Crystal  Case  Functional  Bond length from Ca to the ligand's O [Å]  Shortest bond length from Ca to water [Å]  Longest bond length from Ca to water [Å]
aqueous [Ca(H3SiO4)(H2O)6]⁺  pentagonal bipyramidal, singlet, ligand bound by 1 O, protonated at O ×3; ligand, in any protonation state: silicate  B3LYP-D4/C-PCM with no outer waters  2.345  2.394  2.536